[r2SCAN+rVV10] LiYSe2 [R-3m]: density = 4.62 g/cm3, energy above the lowest-energy combination of other phases = -60 meV atom⁻¹, cohesive energy = 4.81 eV per atom
[optB86b-vdW] TaI2Cl2 [Immm]: density = 5.60 g/cm3, energy above the lowest-energy combination of other phases = -14 meV atom⁻¹
[r2SCAN] rhombohedral Fe₃ZnC [R3̄m]: density = 7.18 g/cm3, energy above the lowest-energy combination of other phases = 97 meV atom⁻¹, cohesive energy = 4.53 eV per atom, density of states at the Fermi energy = 0.34 per eV per atom
[r2SCAN] YRuSbO [P4/nmm]: density = 7.42 g/cm3, energy above the lowest-energy combination of other phases = 105 meV atom⁻¹, cohesive energy = 5.76 eV per atom, density of states at the Fermi energy = 0.31 per eV per atom
[r2SCAN+rVV10] grumiplucite (Bi₂HgS₄): density = 6.99 g/cm3, energy above the lowest-energy combination of other phases = -11 meV atom⁻¹, cohesive energy = 3.00 eV per atom [experiment: density = 7 g/cm³ (grumiplucite, calculated from X-ray cell)]
[r2SCAN] CsN3S3 [R3m]: density = 2.52 g/cm3, energy above the lowest-energy combination of other phases = 523 meV atom⁻¹, cohesive energy = 3.28 eV per atom
[r2SCAN+rVV10] Se2Br2 [Aea2]: density = 4.12 g/cm3, energy above the lowest-energy combination of other phases = 31 meV atom⁻¹, cohesive energy = 2.16 eV per atom
[PBEsol] monoclinic ordered Na₀.₂₅Li₀.₇₅BF₄ [P2/m]: density = 2.43 g/cm3
[r2SCAN] hexagonal Sc₇P₃ [P6₃mc]: density = 3.42 g/cm3, energy above the lowest-energy combination of other phases = 9 meV atom⁻¹, cohesive energy = 4.90 eV per atom, density of states at the Fermi energy = 0.56 per eV per atom
[r2SCAN+rVV10] orthorhombic K₂NiP₂ [Cmcm]: density = 2.77 g/cm3, energy above the lowest-energy combination of other phases = -31 meV atom⁻¹, cohesive energy = 3.35 eV per atom
[r2SCAN] hexagonal SrRh₄Ga₆ [P6̄m2]: density = 8.32 g/cm3, energy above the lowest-energy combination of other phases = 108 meV atom⁻¹, cohesive energy = 4.28 eV per atom, density of states at the Fermi energy = 0.47 per eV per atom
[r2SCAN+rVV10] trigonal ScHfI₆ [P3̄1m]: density = 5.33 g/cm3, energy above the lowest-energy combination of other phases = 4 meV atom⁻¹, cohesive energy = 3.65 eV per atom, density of states at the Fermi energy = 0.15 per eV per atom
[r2SCAN+rVV10] monoclinic tantalum disulfide [C2/m]: density = 6.79 g/cm3, energy above the lowest-energy combination of other phases = 29 meV atom⁻¹, cohesive energy = 6.02 eV per atom, density of states at the Fermi energy = 0.32 per eV per atom [experiment: TaS2 (hexagonal): density = 6.86 g/cm³ (298 K); TaS2 (phase not stated): cohesive energy = 5.87 eV per atom]
[r2SCAN] tetragonal HgInGaTe₄ [I4̄]: density = 6.22 g/cm3, energy above the lowest-energy combination of other phases = 5 meV atom⁻¹, cohesive energy = 2.50 eV per atom
[r2SCAN] monoclinic TlBa₂TeO₆ [C2/m]: density = 7.41 g/cm3, energy above the lowest-energy combination of other phases = 14 meV atom⁻¹, cohesive energy = 4.53 eV per atom, density of states at the Fermi energy = 0.12 per eV per atom
[r2SCAN] TbSc4S5 [P63/mmc]: density = 4.45 g/cm3, energy above the lowest-energy combination of other phases = 43 meV atom⁻¹, density of states at the Fermi energy = 0.47 per eV per atom
[r2SCAN] cubic LiRaF₃ [Pm3̄m]: density = 7.12 g/cm3, energy above the lowest-energy combination of other phases = -24 meV atom⁻¹, cohesive energy = 4.87 eV per atom
[optB86b-vdW] orthorhombic silver dicyanamide [Cmcm]: density = 3.43 g/cm3, energy above the lowest-energy combination of other phases = 422 meV atom⁻¹
[r2SCAN+rVV10] CsHICl [P4/mbm]: density = 3.53 g/cm3, energy above the lowest-energy combination of other phases = 35 meV atom⁻¹, cohesive energy = 2.67 eV per atom
[r2SCAN] tetragonal Li₂Lu₄YCu₃ [P4/mmm]: density = 7.81 g/cm3, energy above the lowest-energy combination of other phases = 77 meV atom⁻¹, cohesive energy = 3.72 eV per atom, density of states at the Fermi energy = 0.59 per eV per atom
[r2SCAN] rhombohedral Na₂TlAgF₆ [R3]: density = 5.25 g/cm3, energy above the lowest-energy combination of other phases = 22 meV atom⁻¹, cohesive energy = 3.47 eV per atom
[r2SCAN] rhombohedral Sr₂GeC₃H₂ [R3̄m]: density = 3.63 g/cm3, energy above the lowest-energy combination of other phases = 51 meV atom⁻¹, cohesive energy = 4.75 eV per atom, density of states at the Fermi energy = 0.21 per eV per atom
[r2SCAN+rVV10] monoclinic Ag₂SeI₆ [C2/m]: density = 5.42 g/cm3, energy above the lowest-energy combination of other phases = 70 meV atom⁻¹, cohesive energy = 2.00 eV per atom
[r2SCAN] ErMgGa3 [Imma]: density = 7.06 g/cm3, energy above the lowest-energy combination of other phases = 29 meV atom⁻¹, density of states at the Fermi energy = 0.29 per eV per atom
[r2SCAN+rVV10] rhombohedral zinc metasilicate [R3̄]: density = 3.31 g/cm3, cohesive energy = 5.46 eV per atom [experiment: ZnSiO3 (ilmenite, R-3): density = 5.253 g/cm³ (X-ray density, powder X-ray diffraction)]
[r2SCAN] olivine-type magnesium thioaluminate: density = 2.55 g/cm3, energy above the lowest-energy combination of other phases = -31 meV atom⁻¹, cohesive energy = 4.36 eV per atom
[r2SCAN] KAgO2 [Cmcm]: density = 3.98 g/cm3, energy above the lowest-energy combination of other phases = 8 meV atom⁻¹, cohesive energy = 3.13 eV per atom
[r2SCAN+rVV10] NaAlSeS [Pna21]: density = 2.75 g/cm3, energy above the lowest-energy combination of other phases = 8 meV atom⁻¹, cohesive energy = 3.97 eV per atom
[r2SCAN] trigonal Li₂MgPb₃ [P3̄m1]: density = 7.72 g/cm3, energy above the lowest-energy combination of other phases = 1 meV atom⁻¹, cohesive energy = 2.47 eV per atom, density of states at the Fermi energy = 0.34 per eV per atom
[r2SCAN+rVV10] rhombohedral PbGeF₆ [R3̄]: density = 6.67 g/cm3, energy above the lowest-energy combination of other phases = -99 meV atom⁻¹, cohesive energy = 4.29 eV per atom
[r2SCAN+rVV10] orthorhombic Sr₂OI₂ [Ibam]: density = 4.73 g/cm3, energy above the lowest-energy combination of other phases = -9 meV atom⁻¹, cohesive energy = 4.35 eV per atom
[r2SCAN] orthorhombic La₃YSi₄ [Amm2]: density = 5.18 g/cm3, cohesive energy = 5.12 eV per atom, density of states at the Fermi energy = 0.637 per eV per atom